First-principles data

Within GGA-PBEsol, glaserite NaK3S2O8 (at 10 GPa) is found to have a static k value of 5.4.
AlGaP2 (P3m1, trigonal) (-2% uniaxial strain along [11-20]) was studied in r²SCAN, where its static k value equals 10.4.
InSc2YN4 (I4/mmm, tetragonal) was studied in GGA-PBEsol (remark: doubtful), where its static k value equals 118.9.
MgZnO2 (P-4m2) (-0.75% biaxial strain in the (001) plane) was studied in r²SCAN, where its static k value equals 7.0.
MgTe (P63mc, hexagonal) (+3% uniaxial strain along [11-20], other dimensions held) was studied in GGA-PBEsol, where its static k value equals 8.2. In the lab, unstrained MgTe (β, wurtzite, P63mc) shows a static permittivity of 6.1.
cubic TiSrO3 (-1.5% uniaxial strain along [111]) was studied in LDA, where its static k value equals 433.6. In the lab, unstrained TiSrO3 (perovskite, Pm-3m) shows a static permittivity of 300 (298 K).
Within GGA-PBE, beta-cristobalite SiO2 (I-42d) (at 7.5 GPa) is found to have a static k value of 4.3. Experiment gives SiO2 (amorphous) at ambient pressure a static permittivity of 3.9 (298 K).
rock-salt CsCl (Fm-3m) (-2% biaxial strain in the (001) plane) was studied in GGA-PBEsol, where its static k value equals 5.7. Measurements on unstrained CsCl (CsCl structure, Pm-3m) find a static permittivity of 6.89 (200 K).
wurtzite GaP (+1.8% shear strain between [0001] and [11-20]) was studied in GGA-PBEsol (remark: doubtful), where its static k value equals 12.3. As measured, unstrained GaP (zincblende, F-43m) has a static permittivity of 11.1 (300 K).
Within GGA-PBEsol, Al6P5N (P31m, trigonal) (+2.4% biaxial strain in the (0001) plane) is found to have a static k value of 11.8.
Within GGA-PBEsol, SiC (P3m1, trigonal) (-1.2% biaxial strain in the (10-10) plane) is found to have a static k value of 10.5. As measured, unstrained SiC (phase not stated) has a static permittivity of 10.2 (300 K).
Within GGA-PBE, buetschliite (CaK2C2O6) is found to have a static k value of 7.6.
Within GGA-PBE, ScGaO3 (R32) is found to have a static k value of 20.1.
Within GGA-PBEsol, HfSi5N8 (R-3m, rhombohedral) (on the lattice of GeSi5N8) is found to have a static k value of 19.1.
GaScN2 (P3m1, trigonal) was studied in GGA-PBEsol, where its static k value equals 12.9.
Within GGA-PBEsol, CdGaInO4 (R3m, rhombohedral) (remark: doubtful) is found to have a static k value of 11.9.